Calculated properties

| formula | symmetry | theory | result |
|---|---|---|---|
| TaZn2 | Fd-3m | PET-OMat-S (machine-learned potential) | Hill shear modulus 87.34 GPa; Hill Young's modulus EH 220.6 GPa; elastic stiffness coefficient c11 278.3 GPa; elastic stiffness coefficient c12 93.20 GPa; elastic stiffness coefficient c44 84.02 GPa |
| tetragonal CSi9 | No. 119 | PET-OMAD-S (machine-learned potential) | Hill shear modulus 57.77 GPa; Hill Young's modulus EH 145.6 GPa; elastic stiffness coefficient c11 184.8 GPa; elastic stiffness coefficient c12 48.35 GPa; elastic stiffness coefficient c13 68.52 GPa; elastic stiffness coefficient c33 170.9 GPa |
| fluorite-type PtSn2 | - | MACE-MPA-0 (machine-learned potential) | Hill shear modulus 23.65 GPa; Hill Young's modulus EH 64.84 GPa; elastic stiffness coefficient c11 132.2 GPa; elastic stiffness coefficient c12 59.47 GPa; elastic stiffness coefficient c44 17.61 GPa |
| Ga2PAs | Pmn21 | GFN1-xTB (tight binding) | Hill shear modulus 32.42 GPa; Hill Young's modulus EH 82.99 GPa; VRH Poisson's ratio 0.280; Vickers hardness (empirical model) 4.895 GPa; polycrystalline longitudinal sound velocity 4.917 km s⁻¹; S-wave velocity of the polycrystalline material 2.718 km s⁻¹ |